Simulation summary

Task: estimate the r²SCAN+rVV10 result for Sn2CdCaAs4 (I-4).
Answer: formation energy -0.35 eV/atom

Q: What does r2SCAN give for Ni5Si (Cmmm)?
A: The V/N is 10.4 Å3/atom.